DFT results

hybrid DFT (HSE06) run on monoclinic CsRbAgSb in P2_1/m, V_Ag⁰, supercell size: 32 atoms finished: calculated widest gap near the Fermi level = 1.297 eV, calculated gap between filled and empty levels = 0.000 eV
PBEsol+U+SOC run on monoclinic MgTiNb2O8 in C2, V_Nb⁰ (4-fold site), supercell size: 24 atoms finished: calculated widest gap near the Fermi level = 1.866 eV, calculated gap between filled and empty levels = 0.000 eV
DD-PBE0 run on cubic double perovskite strontium aluminum niobate, Pt_Nb, 1-in-4 replacement finished: calculated widest gap near the Fermi level = 2.935 eV, calculated gap between filled and empty levels = 1.286 eV, net spin moment of the cell = 1 μB, largest spin moment on one atom = 0.438 μB
hybrid DFT (HSE06) run on monoclinic Al2B4PAs5 in Cm finished: calculated widest gap near the Fermi level = 1.213 eV, calculated gap between filled and empty levels = 1.213 eV